Simulation summary

tetragonal Ti2VIr3 [P4/mmm, tetragonal], (101)-oriented surface, 11.0 Å thick by LDA => mean density of states in a window of roughly ±0.2 eV centred on E_F 0.747 states/eV per atom
Sn3S4Se2 [C2/m], sheet, 2 layers by r2SCAN+D3(BJ) => cleavage energy 0.3 J m⁻²
GeGa4Se7 [Pc], Cl substituting for Se (site 2 of 7), 1 in 28 by HSE06+SOC => calculated largest spacing between adjacent energy levels near the Fermi level 1.980 eV
Cu3Au-type PtNi3, copper substitutional on nickel, substituted fraction x = 1/24 by r²SCAN => lattice parameter along the a axis 3.626 Å, average distance from the dopant site to its 12 nearest neighbors 2.579 Å, relative change in volume per atom 0.220 %
tetragonal Hf4Pd [I4/mmm, tetragonal], molybdenum substitutional on hafnium (13-fold site), substituted fraction x = 1/20 by LDA (remark: doubtful: it includes the strain energy of another functional's geometry) => substitutional energy 1.0 eV
tetragonal SrCaTi2O6 [I-42m, tetragonal], (100)-oriented surface, 5.4 Å thick by PBEsol => electron affinity 2.4 eV
orthorhombic Sr2Au4Ge3Sb [C222, orthorhombic] by HSE06 => mean density of states in a window of roughly ±0.4 eV centred on E_F 0.318 states/eV per atom
CsMnBiCl6 [P312], (11-20) surface, 10.2 Å film by r²SCAN => magnetic moment 0.6 μB per atom